Simulation summary

At the HISS level, ScGaZnO4 in R3m shows a calculated smallest direct gap of 5.150 eV.